Computed values

orthorhombic CsGdCdSe3 (space group No. 63)
functional: r2SCAN+D3
calculated band gap: 2.5 eV
observed: band gap 2.54 eV (single crystal, (001) face)